crystal & symmetry & measured & functional & result \\
\hline
hexagonal HoHSe & P-6m2 & - & DFT-r2SCAN & ordinary refractive index 2.803; index of refraction for c-polarized light 2.809 \\
orthorhombic Be4Si2O9H2 & Cmc21 & refractive index = 1.602 (bertrandite, at 589 nm) & DFT-r2SCAN & index of refraction for a-polarized light 1.589; n (E ∥ b) 1.606; index of refraction for c-polarized light 1.615 \\